r²SCAN predicts that diffusion of interstitial B in dititanium nitride (Ti2N) (space group P42/mnm) (at the highest saddle for diffusion in three dimensions, B next to 6 Ti, host N displaced off the lattice sites) has an energy quantum of the softest of the three localised boron vibrations with the host held fixed of 54 meV, a ħω_2 of B in the frozen host (ω1 ≤ ω2 ≤ ω3) of 68 meV and a highest vibrational mode energy ħω of B (host atoms fixed) of 97 meV.

r²SCAN predicts that diffusion of interstitial B in nickel monosilicide (NiSi) (space group Pnma) (at the highest saddle for diffusion within the (001) plane, B next to 2 Ni and 3 Si, host Si displaced off the lattice sites) has a ħω of B (softer of two modes perpendicular to the path, fixed host) of 37 meV and an upper local-mode energy ħω_⊥ of boron transverse to the path (frozen host) of 106 meV.

r²SCAN gives B migration by the interstitial mechanism in ZrN (space group Fm-3m) (at rest B takes a site of N and pushes that atom out, at the highest saddle for diffusion in three dimensions, B next to 1 N) a ħω of B (softer of two modes perpendicular to the path, fixed host) of 96 meV and an upper local-mode energy ħω_⊥ of boron transverse to the path (frozen host) of 101 meV.

r²SCAN gives B trapped at a vacancy of Al in Ru2Al3 (space group I4/mmm) (the lowest of the inequivalent Al sites, B next to 4 Ru and 1 Al) an energy quantum of the softest of the three localised boron vibrations with the host held fixed of 56 meV, a ħω_2 of B in the frozen host (ω1 ≤ ω2 ≤ ω3) of 64 meV and a highest vibrational mode energy ħω of B (host atoms fixed) of 64 meV.